DFT results

CdAsP in I2$_{1}$2$_{1}$2$_{1}$ by PET-OMAD-S (machine-learned potential) (remark: without LO-TO splitting) → highest-frequency Γ mode without LO–TO splitting 359 cm^-1
Ta$_{6}$WPt in I4/mmm by HSE06 hybrid DFT → V/N 17.3 A^3/atom
10H-ZnS in P6$_{3}$mc, under biaxial strain of +1.5% in the (11$\bar{2}$0) plane by HSE06 hybrid DFT → calculated lowest direct bandgap 3.212 eV [expt.: unstrained ZnS (sphalerite, F-43m): band gap = 3.54 eV (298 K)]
CdBe5S5Se in P3m1 by r2SCAN+D3(BJ) → m$_{h}$* (harmonic average over directions) 0.691 mₑ